First-principles data

rhombohedral Bi₃Se₄ (#166), Bi 4f level, reference: bismuth, in space group 166 by r2SCAN -> core-level binding energy referenced to the Fermi level 157.94 eV, XPS binding energy shift 0.94 eV, initial-state core-level shift 1.29 eV, final-state relaxation component of ΔBE -0.36 eV
rock-salt NbC (Fm-3m), C 1s core level by HSE06 -> core-level binding energy referenced to the Fermi level 282.60 eV
tetragonal Ru₄ScB₄ (#142), Sc 2p level, reference: scandium, in space group 194 by r2SCAN -> core-level binding energy referenced to the Fermi level 398.81 eV, XPS binding energy shift 0.51 eV, initial-state core-level shift 0.23 eV, final-state relaxation component of ΔBE 0.27 eV
L12 Mn3Ir (Pm-3m), Ir 4f core level, reference: iridium, in space group 225 by r2SCAN -> core-level binding energy referenced to the Fermi level 60.02 eV, XPS binding energy shift -0.78 eV, initial-state core-level shift -0.98 eV, final-state relaxation component of ΔBE 0.20 eV
CrB-type yttrium monosilicide (#63), Si 2p level, reference: silicon, in space group 227 by r2SCAN -> core-level binding energy referenced to the Fermi level 98.56 eV, XPS binding energy shift -0.23 eV, initial-state core-level shift 0.15 eV, final-state relaxation component of ΔBE -0.39 eV
hexagonal La₁₀Si₈O₃ (#191), O 1s level by HSE06 -> core-level binding energy referenced to the Fermi level 529.54 eV
C49 titanium disilicide (#63), Si 2p3/2 level by HSE06 -> core-level binding energy referenced to the Fermi level 99.52 eV
hexagonal Rh₃W (#194), W 4f level, reference: tungsten, in space group 229 by r2SCAN -> core-level binding energy referenced to the Fermi level 32.01 eV, XPS binding energy shift 0.61 eV, initial-state core-level shift 0.85 eV, final-state relaxation component of ΔBE -0.24 eV
cubic WTi₇N₈ (#225), W 4f level, reference: tungsten, in space group 229 by r2SCAN -> core-level binding energy referenced to the Fermi level 32.22 eV, XPS binding energy shift 0.82 eV, initial-state core-level shift 1.22 eV, final-state relaxation component of ΔBE -0.40 eV
Ca2InN (Cmcm), In 3d core level, reference: indium, in space group 139 by r2SCAN -> core-level binding energy referenced to the Fermi level 443.39 eV, XPS binding energy shift -0.51 eV, initial-state core-level shift -0.39 eV, final-state relaxation component of ΔBE -0.13 eV
hexagonal Ru₃Mo (#194), Mo 3d level, reference: molybdenum, in space group 229 by r2SCAN -> core-level binding energy referenced to the Fermi level 227.57 eV, XPS binding energy shift -0.33 eV, initial-state core-level shift -0.21 eV, final-state relaxation component of ΔBE -0.12 eV
YB12 (Fm-3m), B 1s core level by HSE06 -> core-level binding energy referenced to the Fermi level 187.15 eV
orthorhombic NiGdSi₂ (#63), Si 2p level, reference: silicon, in space group 227 by r2SCAN -> core-level binding energy referenced to the Fermi level 98.76 eV, XPS binding energy shift -0.03 eV, initial-state core-level shift 0.34 eV, final-state relaxation component of ΔBE -0.38 eV
MnPt (P4/mmm), Mn 2p core level, reference: ferromagnetic MnP, in space group 62 by r2SCAN -> core-level binding energy referenced to the Fermi level 639.46 eV, XPS binding energy shift 0.76 eV, initial-state core-level shift 0.12 eV, final-state relaxation component of ΔBE 0.63 eV